First-principles data

| Compound | Space group | System | Functional | Remark | Result | lab value |
|---|---|---|---|---|---|---|
| Zr3CO4 | P-3m1 | - | r2SCAN+rVV10 | - | atomic volume 11.5 Å³/atom | - |
| rock-salt SnTe | - | - | r2SCAN+rVV10 | - | crystallographic density D_x 6.46 g/cm^3; E_coh per atom 3.27 eV atom⁻¹; total DOS at the Fermi energy 0.002 per eV per atom | density = 6.445 g/cm³ (single crystal, 300 K), cohesive energy = 568 kJ/mol (heats of formation) |
| ruthenium oxide Ru₂O₅ | C2/c, #15 | bands: r2scan | r2SCAN meta-GGA | - | W (frontier d-orbital bandwidth) 3.20 eV; largest hopping integral in the frontier d bands 0.560 eV; dimensionality of the strong-hopping network 1; energy spread of the frontier d-orbital levels 0.32 eV | - |
| NaZnSiO₃(OH) | P2₁2₁2₁, #19 | - | r2SCAN meta-GGA | - | formation energy from the elements -2.16 eV atom⁻¹ | - |
| YBe[BO₃(OH)](OH) | P2₁/c, #14 | - | r2SCAN+rVV10 | - | B_0 144 GPa | - |
| MnSc₂O₄(OH) | P1, #1 | - | r2SCAN+rVV10 | the magnetic order is undecided | total magnetic moment per atom 0.00 μ_B/atom | - |
| yttrium manganese oxide YMnO₄ | I4₁/amd, #141 | - | r2SCAN meta-GGA | - | shear modulus 51 GPa; tensile modulus 136 GPa | - |
| LaTm₃Se₃S₃ | I2₁3, #199 | - | r2SCAN meta-GGA | - | crystallographic density D_x 5.97 g/cm^3; energy relative to competing phases 73 meV/atom | - |
| FeV(BO3)2 | R-3 | start: HSE06 | G0W0@HSE06 | - | HSE06+G0W0 band gap 3.12 eV; G0W0/HSE06 lowest spin-allowed direct bandgap 3.29 eV; spin splitting of the conduction band edge (HSE06+G0W0) 1.94 eV; energy separation between spin-up and spin-down valence band maxima from one-shot GW on HSE06 1.58 eV | - |
| tungsten silicide WSi | P4/nmm, #129 | - | r2SCAN meta-GGA | - | B_0 257 GPa | - |
| Ba₂TiSiO₆ | P-3m1, #164 | - | r2SCAN meta-GGA | - | crystallographic density D_x 5.34 g/cm^3; E_coh per atom 6.17 eV atom⁻¹ | - |
| cobalt phosphide CoP₂ | Pbca, #61 | - | r2SCAN meta-GGA | - | crystallographic density D_x 5.21 g/cm^3; energy relative to competing phases 32 meV/atom; E_coh per atom 4.32 eV atom⁻¹ | CoP2 (monoclinic, P21/c): density = 5.08 g/cm³ (300 K) |
| ZnAlGeN₃ | P6₁, #169 | - | r2SCAN meta-GGA | - | crystallographic density D_x 5.19 g/cm^3; energy relative to competing phases 20 meV/atom; E_coh per atom 4.63 eV atom⁻¹ | - |
| YCrRu intermetallic | Imma, #74 | (101) slab | r2SCAN meta-GGA | - | work function Φ 2.85 eV | - |
| titanium chromium carbide Ti₁₅CrC₁₆ | Im-3m, #229 | - | r2SCAN meta-GGA | - | max. atomic moment 1.73 μB; J_s 0.00 T; abs((N_↑ − N_↓)/(N_↑ + N_↓)) at E_F 0.00 %; FM stabilisation energy against the most favourable competing order -32 meV per magnetic atom | - |
| bismuth tin telluride BiSnTe₃ | P-31m, #162 | - | r2SCAN+rVV10 | - | formation energy from the elements -0.21 eV atom⁻¹ | - |
| indium titanium sulfide InTi₃S₆ | P-31m, #162 | - | r2SCAN meta-GGA | - | atomic volume 23.3 Å³/atom | - |
| platinum gold oxide PtAu₂O₅ | P2₁/m, #11 | - | r2SCAN+rVV10 | - | formation energy from the elements -0.28 eV atom⁻¹ | - |
| Ti₂MoMn intermetallic | Fm-3m, #225 | double counting: fixed, bands: r2scan, kelvin: 600 | r2SCAN+DMFT at 600 K with a fixed double counting, paramagnetic | - | calculated paramagnetic-phase band gap from dynamical mean-field theory 0.0 eV; long-time local moment from DMFT 1.34 μB; DMFT instantaneous local magnetic moment 2.36 μB | - |
| scandium tungsten phosphide ScWP₂ | P1, #1 | - | r2SCAN+rVV10 | - | atomic volume 16.7 Å³/atom | - |
| MnAu₄ intermetallic | I4/m, #87 | - | r2SCAN meta-GGA | - | atomic volume 17.1 Å³/atom | - |
| Cu2MnHfS4 | Pmn21 | - | r2SCAN+rVV10 | - | crystallographic density D_x 5.49 g/cm^3; E_coh per atom 4.87 eV atom⁻¹ | - |
| zinc tantalum oxide ZnTa₂O₅ | Amm2, #38 | - | r2SCAN meta-GGA | - | formation energy from the elements -2.66 eV atom⁻¹ | - |
| copper gallium chloride CuGaCl₄ | I-4, #82 | - | derived from VASP (r2SCAN) and from the RPA on formation and cohesion (on r2SCAN's orbitals) | - | formation energy difference (RPA − DFT) -0.01 eV atom⁻¹ | - |
| samarium cobalt silicide SmCoSi₂ | Cmcm, #63 | (100) slab, nonmagnetic calculation | r2SCAN meta-GGA | - | work function Φ 4.05 eV | - |
| barium nickel arsenide Ba₂NiAs₂ | Cmcm, #63 | - | r2SCAN meta-GGA | - | atomic volume 27.2 Å³/atom | - |
| GeSi₂H | P-1, #2 | (010) slab | r2SCAN meta-GGA | - | surface energy per unit area 0.89 J/m2 | - |
| cobalt nickel germanide CoNiGe | P6₃/mmc, #194 | (11-20) slab | r2SCAN meta-GGA | - | work function Φ 4.70 eV | - |
| Ag₄O(SeO₄) | I-4, #82 | - | HSE06 hybrid DFT | - | calculated direct gap E_g^dir 1.20 eV; crystallographic density D_x 5.76 g/cm^3; energy relative to competing phases 45 meV/atom | - |
| lead yttrium fluoride PbYF₇ | P2₁, #4 | - | HSE06 hybrid DFT | - | calculated energy gap 5.16 eV | - |
| thallium iron telluride TlFeTe₂ | P2₁/c, #14 | - | HSE06 hybrid DFT | - | calculated direct gap E_g^dir 1.18 eV; calculated band-gap energy (incl. SOC) 1.13 eV | TlFeTe2 (phase not stated): band gap = 0.42 eV (electrical conductivity vs temperature) |
| yttrium bismuth nickel oxide Y₂BiNiO₆ | Fmmm, #69 | - | r2SCAN+U+rVV10 | - | total magnetic moment per atom 0.00 μ_B/atom | - |